| Crystal | Case | Functional | Remark | Result |
|---|---|---|---|---|
| gas-phase protolysis MoH2Cp2 + CH3OH → MoH(CH3O)Cp2 + H2 | - | ωB97X-D3(BJ) | - | activation entropy at 298 K and 1 bar (from separated reactants, singlet path) -153.4 J/(mol K); zero-point contribution to the activation enthalpy (from separated reactants, singlet path) -13.2 kJ/mol |
| amorphous phase of In-Ga-Zn-O with 2:1:1 cation stoichiometry | O atom (bonded to 2 In, 1 Ga and 1 Zn; 2.79 Å from the defect) at an O vacancy holding one H (charge -1; as H on metal; the missing O was bonded to 1 In, 1 Ga and 1 Zn; nearest metals In at 2.2 Å, In at 2.6 Å, Ga at 3.3 Å, Zn at 3.6 Å and Ga at 3.8 Å) | r2SCAN meta-GGA | not checked against measurements; a learned potential made the glass; it may ionize in a larger cell; metals trap two of the electrons, and in HSE06 such forms are almost never as stable as charge +1; includes a lasting rearrangement of the glass; without the cell's charged background, about 0.2 eV higher per unit of positive charge; with the core hole its sign may differ | initial-state O 1s binding-energy shift (relative to its element's mean in the defect-free film) 0.21 eV; initial-state O 1s binding-energy shift (relative to the same atom without the defect) 0.01 eV |